amorphous SiO2 with 4.1 OH groups/nm², C atom (in a molecule with no bond to the surface; bonded to H, C and N; one of 2 alike) of intact adsorbed imidazole, surface coverage 0.69 nm⁻² / r²SCAN+rVV10 (remark: one small patch, and a learned potential made the glass; the surface is metastable, as it has a lower form) / bond length C-H: 1.08 Å / bond length C-C: 1.37 Å / bond length C-N: 1.38 Å / height above the adsorbate-free surface's top heavy atom: -0.2 Å